Calculations on La5C2Br9 (space group P-1) with r2SCAN yield a K0 of 31 GPa.